Crystal	System	Method	Remark	Maximum total electron ionization cross section σ$_{max}$ [Å²]
gaseous BBr3(thf)	name: tribromo(tetrahydrofuran)boron	binary-encounter-Bethe (BEB) theory on G0W0 levels//ωB97X-D3(BJ)	this method missed its lab check	27.4
gaseous MgEt(NH2)	name: amido(ethyl)magnesium	binary-encounter-Bethe (BEB) theory on Hartree-Fock orbitals with an ωB97M-V threshold	this method missed its lab check	11.6